crystal  functional  remark  surface d-band centre of Co, referenced to the Fermi energy [eV]
Co(0001) with Al in a quarter of its top layer  RPBE  the added element's arrangement is assumed  -1.39